| formula | space group | case | method | result |
|---|---|---|---|---|
| rhombohedral Hf2Nb2WC5 | R3m | R3m-type order, 10% pairs of dissimilar atoms | GGA-PBEsol | formation enthalpy -0.6 eV atom⁻¹ |
| hexagonal BaP | P-6m2 | - | PBE0 | calculated bandgap 2.0 eV |